Within LDA (VWN), Ni$_5$Al$_3$ (space group Cmmm) is found to have a DOS within ~0.2 eV of E$_F$ of 0.489 states/eV per atom.
CsLiSe (space group P4/nmm) was studied in HSE06, where its calculated smallest direct gap equals 3.376 eV.
RhNi2Zn3 (space group P4/mmm) was studied in PBEsol, where its stiffness matrix element C33 equals 246.2 GPa, its stiffness matrix element C44 equals 117.3 GPa and its VRH Poisson's ratio equals 0.338.
Ca$_2$Al$_2$Se$_5$ (space group Ima2) was studied in HSE06, where its mean atomic volume equals 24.6 Å³/atom.
Within AM05, YRu2AsSi (space group I4mm) is found to have a mean atomic volume of 16.5 Å³/atom.
Within r2SCAN+D3(BJ), Ga$_2$AlBAs$_4$ (space group R3m) (remark: doubtful: it includes the strain energy of another functional's geometry) is found to have a formation energy from the elements of -0.24 eV per atom.
KNdSe$_2$ (space group R$\bar{3}$m) was studied in r2SCAN, where its wavenumber of the lowest-lying optical phonon at the Brillouin zone centre (negative if imaginary) equals 94.54 cm^-1.
Within MACE-MPA-0 (machine-learned potential), Y$_3$Au$_2$Ga (space group P4/mmm) (+1.5% strain along the [100] axis, no transverse cell relaxation) (remark: without LO-TO splitting) is found to have a highest optical phonon frequency at Γ of 141 cm^-1.
Y2ZrN3 (space group P-3m1) (at 4 GPa) was studied in HSE06, where its DOS within ~0.2 eV of E$_F$ equals 0.159 states/eV per atom.
Within evGW@r2SCAN, SrZnB2O5 (space group C2) is found to have a calculated VBM–CBM gap of 7.26 eV.
Within SevenNet-0 (machine-learned potential), MgLu$_2$GeO$_6$ (space group R3) ((0001) in-plane biaxial strain of +2.4%) is found to have an E$_{strain}$ of 13.99 meV per atom and an average of the two in-plane principal stresses (tension taken as positive) of 7.996 GPa.
NiSiP (space group F$\bar{4}$3m) was studied in MS2, where its DOS within ~0.2 eV of E$_F$ equals 0.571 states/eV per atom and its average v$_F$ equals 5.282 10⁵ m/s.
Within LDA, LiYOSe (space group R3m) is found to have a formation energy from the elements of -2.37 eV per atom.
Within LDA, Hf$_6$Mo$_3$TlIn$_2$ (space group Cmmm) (remark: doubtful: it includes the strain energy of another functional's geometry) is found to have a formation energy from the elements of -0.21 eV per atom.
Within HLE17, Cu$_2$CdSiS$_4$ (space group Pmn2$_1$) (+1.5% strain along the [010] axis, no transverse cell relaxation) is found to have a calculated VBM–CBM gap of 1.96 eV. As measured, unstrained Cu2CdSiS4 (wurtz-stannite, Pmn21) has a band gap of 2.45 eV (300 K, indirect).
Within PBEsol, Au$_2$SbAsS$_4$ (space group P1) is found to have a density ρ of 6.144 g cm⁻³, an average nearest-neighbour interatomic distance of 2.308 Å, an a-axis length of 5.365 Å, a b lattice parameter of 6.346 Å, a c-axis lattice parameter of 6.354 Å and a Sb–neighbour distance averaged over the 4 closest atoms of 2.602 Å.
lithium hexahydridoplatinate(IV) (space group Fm$\bar{3}$m) ((001) in-plane biaxial strain of +2.4%) was studied in HSE06, where its calculated smallest direct gap equals 5.540 eV.
NbNi (space group P4/nmm) was studied in PET-OMat-S (machine-learned potential), where its mean atomic volume equals 14.7 Å³/atom.
Pt$_2$AgAu$_5$ (space group I4/mmm) (-2% [110] uniaxial strain) was studied in PET-OMAD-S (machine-learned potential), where its wavenumber of the lowest-lying optical phonon at the Brillouin zone centre (negative if imaginary) equals 65.66 cm^-1.
Within HSE06, In2Al2SbAs3 (space group Cm) is found to have a formation energy from the elements of -0.41 eV per atom.
Sc$_2$Pd$_2$CuAu (space group Amm2) was studied in PET-MAD-S 1.6 (machine-learned potential), where its mean atomic volume equals 16.8 Å³/atom.
Within r2SCAN, CdLaAuGa (space group F$\bar{4}$3m) is found to have a formation energy from the elements of -0.57 eV per atom.
aluminum monosulfide (space group P6$_3$/mmc) was studied in PET-OMAD-S+D3(BJ) (machine-learned potential), where its mean atomic volume equals 20.3 Å³/atom.
TiWCu (space group P4/nmm) ((110) in-plane biaxial strain of +1.2%) was studied in PET-MAD-S 1.6 (machine-learned potential), where its E$_{strain}$ equals 4.138 meV per atom and its average of the two in-plane principal stresses (tension taken as positive) equals 3.733 GPa.